Computed values

DFT (LDA) gives Ta substituting for W (site 2 of 3) in W5Mo (Cmmm) (20% Ta) a density of electronic states g(E) within roughly 0.4 eV on either side of the Fermi level of 0.473 states/eV per atom. DFT-r2SCAN gives tetragonal Y₂TiAlN₄ (P-42m, No. 111) (remark: doubtful: it includes the strain energy of another functional's geometry) a formation energy referenced to the P-43m phases of Y₃AlN₄ and Ti₃AlN₄ of 49.64 meV per atom.